An In atom (bonded to 5 O; 3.86 Å from the defect) at an O vacancy (charge 0; the missing O was bonded to 1 In, 1 Ga and 1 Zn; nearest metals In at 1.6 Å, Ga at 1.7 Å, Zn at 2.2 Å, Zn at 3.0 Å and Ga at 3.6 Å) in glassy InGaZnO4 was studied in DFT-r2SCAN (remark: such values missed their lab check, which had only other elements; a learned potential made the glass), where its C_Q(¹¹⁵In) equals 183 MHz and its electric field gradient asymmetry parameter equals 0.65.